beryllium silicon nitride (BeSiN2) (#29) by PET-MAD-S 1.6 (machine-learned potential) → polycrystalline transverse sound velocity 7.142 km s⁻¹, Debye temperature from elastic constants 1143 K
Ta4RhFe3 (#123) by PBEsol → polycrystalline transverse sound velocity 1.978 km s⁻¹, Debye temperature from elastic constants 273.6 K
BaPtTeS6 (#162) by PET-OMat-S (machine-learned potential) → polycrystalline transverse sound velocity 1.372 km s⁻¹, Debye temperature from elastic constants 153.2 K
Pd3Zn (#65) by PBEsol → polycrystalline transverse sound velocity 2.289 km s⁻¹, Debye temperature from elastic constants 316.7 K
CuGa2Te4 (#111) by HSE06 → polycrystalline transverse sound velocity 1.446 km s⁻¹, Debye temperature from elastic constants 156.4 K
RbHg2AlTe4 (#23) by r²SCAN → polycrystalline transverse sound velocity 1.213 km s⁻¹, Debye temperature from elastic constants 119.2 K
Cs2PdIClBr2 (#6) by PBEsol → polycrystalline transverse sound velocity 1.190 km s⁻¹, Debye temperature from elastic constants 114.2 K
PdNiCuSn (#47) by PBEsol → polycrystalline transverse sound velocity 2.408 km s⁻¹, Debye temperature from elastic constants 334.3 K
LaMnNP (#129) by LDA (remark: doubtful) → polycrystalline transverse sound velocity 3.661 km s⁻¹, Debye temperature from elastic constants 502.8 K
Ca2AgSbS4 (#74), Imma order with 62% unlike pairs by MACE-MPA-0 (machine-learned potential) → polycrystalline transverse sound velocity 2.386 km s⁻¹, Debye temperature from elastic constants 282.5 K
Na2YSbO4 (#10) by PBEsol → polycrystalline transverse sound velocity 3.174 km s⁻¹, Debye temperature from elastic constants 437.1 K
Al6As5Sb (P3m1) by r²SCAN → polycrystalline transverse sound velocity 3.331 km s⁻¹, Debye temperature from elastic constants 382.3 K